| Crystal | System | Functional | Remark | Binding energy Eb of the oxygen 1s level with respect to the vacuum level of the surface without adsorbates (calibrated to one measured line) [eV] | O 1s CLS relative to the substrate component [eV] |
|---|---|---|---|---|---|
| a-SiO2 (4.1 OH/nm²) | O atom (bonded to C and Ti, and to Si of the surface) of intact adsorbed Ti(OMe)4, surface concentration Γ = 0.69 nm⁻² | HSE06 ΔSCF on r²SCAN+rVV10 geometries | its lab check passed, but had no case like this; one small patch, and a learned potential made the glass; the surface is metastable, as it has a lower form | 538.49 | 0.32 |